## tetragonal sodium thioantimonate [P-421c]
r2SCAN meta-GGA results
highest LO frequency of the IR-active modes: 402 cm-1